Simulation summary

When Mn2TiO6 (C2/m) is calculated with r2SCAN+U, the average volume per atom is 10.2 Å^3/atom.

We ran r2SCAN on Ga9N7O (P3m1) and found that its average volume per atom is 12.2 Å^3/atom.